Calculated properties

Sr2Pd4Ge3Si in P-4m2 by r2SCAN (remark: metallic, and in good metals electrons carry most of the heat) => bulk over shear modulus 2.63, longitudinal sound speed 4.40 km/s, transverse sound speed 2.21 km/s, mean sound speed 2.48 km/s, Debye temperature 274 K, minimum lattice thermal conductivity 0.68 W/(m K)
Cl3Cs2FH2 in Fmm2 by r²SCAN+rVV10 => field gradient Vzz (Cs) 5.92 ×10²¹ V/m², field gradient's asymmetry (Cs) 0.04, quadrupole coupling size (Cs) 0.491 MHz, highest NQR line (Cs) 0.105 MHz, field gradient Vzz (F) 18.8 ×10²¹ V/m², field gradient's asymmetry (F) 0.00
cobalt monophosphide (CoP) in Pnma by r2SCAN => mean interband ε2 from 800 to 2500 nm 14
Cl3KPb in Cmcm by HSE06 => calculated band gap 4.20 eV
Al2GaZn5 in Immm by r2SCAN => interband ε2 (3 eV) 5.6, interband ε2 (5 eV) 1.1
CIn2OSc6 in Fm-3m by r2SCAN => nearest neighbours (Sc–C) 2.23 Å, nearest neighbours (Sc–O) 2.26 Å, nearest neighbours (Sc–In) 3.17 Å
S2SeTe3Y6 in C2/m by r²SCAN+rVV10 => wavelength (dip in reflectance) 400 nm, reflectance (dip in reflectance) 20 %
C12H33F12N6NaO12Si2 in P-1 by r²SCAN+rVV10 => bulk over shear modulus 2.60, longitudinal sound speed 4.77 km/s, transverse sound speed 2.40 km/s, mean sound speed 2.69 km/s, Debye temperature 397 K, minimum lattice thermal conductivity 1.3 W/(m K)
SbSnTe3 in P2_1/m by r²SCAN+rVV10 => permittivity at 633 nm (ε1) 16, permittivity at 633 nm (ε2) 27
SrSn2Te3 in P-3m1 by r²SCAN + spin-orbit coupling => r2SCAN gap with the coupling 0.67 eV
BaCu2Sn2 in P4/nmm by r2SCAN => field gradient Vzz (Ba) 3.15 ×10²¹ V/m², field gradient's asymmetry (Ba) 0.00, quadrupole coupling size (Ba) 18.0 MHz, highest NQR line (Ba) 8.99 MHz
Ge3La2SnZn4 in P-4m2 by r2SCAN => calculated band gap 0.00 eV